Within rev-vdW-DF2, the reaction AlH3(N(CH3)3)* → AlH2(N(CH3)3)* + H* on Al/Ni-terminated NiAl(110) precovered with 1.2 iPr-amd per nm² (1.64 nm² cell, iPr-amd: N,N'-diisopropylacetamidinate) is found to have a TS Al···H distance (bond cleavage) of 2.32 Å, a ν‡ (magnitude of the imaginary frequency, fixed slab) of 157 cm^-1, a net QTAIM charge on the adsorbate in the transition state of 0.32 e and a zero-point energy contribution to the forward activation barrier of -0.05 eV.
Within rev-vdW-DF2, the surface reaction AlH3Cl* + ZrCl3* → ZrHCl3* + AlH2Cl* on Al-terminated D0_23-ZrAl3(110) is found to have a TS Al···H distance (bond cleavage) of 2.06 Å, a d_TS(H-Zr), forming bond of 3.01 Å, a ν‡ (magnitude of the imaginary frequency, fixed slab) of 260 cm^-1, a net QTAIM charge on the adsorbate in the transition state of -2.26 e and a zero-point energy contribution to the forward activation barrier of -0.05 eV.
the reaction AlH3(N(CH3)3)* → AlH2(N(CH3)3)* + H* on Al/Co-terminated CoAl(110) precovered with 6.6 Cl per nm² (0.91 nm² cell) was studied in rev-vdW-DF2 (remark: the layer rearranges into a higher form than its reference, and a lower one may exist), where its TS Al···H distance (bond cleavage) equals 2.28 Å, its ν‡ (magnitude of the imaginary frequency, fixed slab) equals 638 cm^-1, its net QTAIM charge on the adsorbate in the transition state equals 0.55 e and its zero-point energy contribution to the forward activation barrier equals -0.08 eV.